DFT results

[rev-vdW-DF2] (101) surface of α-cristobalite SiO₂ with 4.9 Q³ silanols/nm², band of the symmetric C-H stretch of CH3 bonded to Si (3 modes per cell) at the reacting site before the step O-SiMe3* + Si2Cl6 → O-Si(SiCl3)Cl2* + SiMe3Cl (earlier: SiMe3(NMe2) binds at O-H and loses NMe2 as HNMe2; SiCl3 = trichlorosilyl), A_cell = 1.6 nm² (remark: such values missed their lab check in r2SCAN+rVV10): ω_harm (intensity-weighted mean) = 2931 cm-1
[r²SCAN+rVV10] stibnite antimony sulfide, Sc(Sb), 4c site, 5-fold coordinated by sulfur, average site–S distance 2.70 Å: minimum Sc–S interatomic distance in charge state +2 = 2.54 Å, displacement of Sc from the lattice site in charge state +2 = 0.72 Å, minimum Sc–S interatomic distance in charge state 0 = 2.43 Å, displacement of Sc from the lattice site in charge state 0 = 0.23 Å, minimum Sc–S interatomic distance in charge state -2 = 2.51 Å, displacement of Sc from the lattice site in charge state -2 = 0.11 Å
[DFT-r2SCAN] W at an Ni site in a-Ni₅₅W₄₅, mean of the per-site values (remark: not checked against measurements; a learned potential made the glass; only 2 sites gave a value; sites were chosen for an easy hop of the host's atom): binding energy to a neighboring Ni vacancy (positive = attractive) = -0.01 eV
[DFT-r2SCAN] amorphous In-Ga-Zn-O (In:Ga:Zn = 1:1:2), O atom (bonded to 1 Ga and 3 Zn at 1.88 to 2.13 Å), undefected host, quenched structure no. 8 (remark: such values missed their lab check; a learned potential made the glass): oxygen-17 quadrupolar coupling C_Q = -2.06 MHz, EFG asymmetry parameter η = 0.43
[ωB97M-V//ωB97X-D3(BJ)] gaseous CoCp(NMe3), name: (cyclopentadienyl)(trimethylamine)cobalt (remark: not checked against measurements): VIE = 5.57 eV, AIE = 5.55 eV
[RPBE//rev-vdW-DF2] H loss from adsorbed SiH₄ to give SiH₃* and H* on the Ni/Si termination of NiSi(111) after preadsorption of 6.9 Cl atoms nm⁻², lateral cell area: 1.16 nm² (remark: any barrier to entering the layer is left out): TS energy vs. gas-phase reactant = 0.96 eV
[ωB97X-D3(BJ)] transition state of the gas-phase ligand exchange Pt(CH3)2(cod) + SiCl4 → Pt(CH3)(cod)Cl + SiCl3CH3, singlet path; cod: 1,5-cyclooctadiene: r(Si–C) for the bond being formed = 1.90 Å, MBO of the forming Si–C bond = 1.01
[DFT-r2SCAN] sphalerite (zinc sulphide), S(Zn), charge +2, Cs symmetry, local vibrational mode: the highest of 3 found about its light atoms, mainly a stretch of S-S (remark: the structure may be metastable in r2SCAN; the ground state's spin is unsure; the defect has a further local mode, which wasn't calculated): harmonic wavenumber ν̃ = 532 cm-1, harmonic mode frequency ω (64-site supercell, Brillouin zone sampled at one point) = 532 cm-1, ω_harm (³²S → ³⁴S at the defect S atom) = 524 cm-1, harmonic wavenumber (³⁴S in place of ³²S at an S 1.98 Å from the defect's S) = 524 cm-1